First-principles data

Zirconium replacing scandium (Zr_{Sc}) in Sc₂SbTe (space group R-3m) (sublattice concentration 1/14) was studied in DFT-LDA, where its electronic DOS in a window of about ±0.4 eV centered on the Fermi energy equals 0.556 states/eV per atom.

Germanium replacing phosphorus (Ge_{P}) in NaInP (space group C2/m) (sublattice concentration 1/12) was studied in AM05, where its computed largest E_g near the Fermi energy equals 0.310 eV and its computed occupied-unoccupied gap equals 0.000 eV.

BaAgSi(11-20) (space group P6₃/mmc) (8.7-Å-thick slab) was studied in r2SCAN+SOC, where its computed energy gap equals 0.00 eV.

A neutral germanium-site vacancy (V_{Ge}) (next to 1 S and 5 Te) in Ge₆SSeTe₄ (space group P1) (24-atom supercell, elemental reference states) was studied in HSE06 hybrid DFT (remark: doubtful: it includes the strain energy of another functional's geometry), where its E_f equals 0.66 eV.

Within HSE06 hybrid DFT, CdAlAsSe (space group R3m) is found to have a computed minimum direct band gap of 1.951 eV.

Within SevenNet-l3i5 (machine-learned potential), Sc4Pd2AgIn (space group R-3m) is found to have a bulk modulus B_0 of 85 GPa.

Within DFT (PBEsol), Ga₂Al₂BAs₅(11-20) (space group R3m) (7.8-Å-thick slab) is found to have an ionization potential of 5.14 eV.

Within HSE06 hybrid DFT, CaAuBiSe₃ (space group P2₁/m) is found to have a computed energy gap of 0.67 eV.

Platinum replacing cadmium (Pt_{Cd}) in CdAs₂ (space group I4₁22) (sublattice concentration 1/8) was studied in r2SCAN meta-GGA, where its substitution energy equals 0.94 eV.

CSn3 (space group Pmmn) was studied in rSCAN (remark: doubtful: it includes the strain energy of another functional's geometry), where its enthalpy of formation equals 0.62 eV per atom.

Germanium replacing silicon (Ge_{Si}) (next to 1 Ir, 1 Si and 7 Y) in Y₂IrSi₂ (space group C2/m) (sublattice concentration 1/12) was studied in vdW-DF (remark: doubtful: the average over energy may be far from the value at the Fermi level itself, and can even change the other way), where its electronic DOS in a window of about ±0.4 eV centered on the Fermi energy equals 0.593 states/eV per atom.

Within HSE06 hybrid DFT, tellurium replacing sulfur (Te_{S}) (site 2 of 3) in Sr₂SiS₄ (space group P2₁/m) (sublattice concentration 1/16) is found to have a cell length a of 6.668 Å, a b-axis length of 6.691 Å, a unit cell dimension c of 8.331 Å, an average distance from the dopant atom to the nearest neighboring atom of 2.473 Å and an atomic volume change ΔΩ/Ω_0 of 2.558 %.

Pd₃Pt₃CoAl₂ (space group Cm) was studied in PET-OMat-S (machine-learned potential), where its polycrystalline shear wave velocity equals 2.053 km/s and its Debye temperature from elastic constants equals 282.0 K.

Within vdW-DF2, a 2D sheet of ordered HfS₀.₂Se₁.₆Te₀.₂ (space group Cm) (2 layers thick) is found to have a computed energy gap of 0.52 eV.

ScZr₈(10-10) (space group P6/mmm) (7.4-Å-thick slab) was studied in DFT-LDA, where its computed energy gap equals 0.00 eV.

RuRh₂Co (space group R-3m) was studied in r2SCAN meta-GGA, where its volume per atom equals 13.1 Å^3/atom.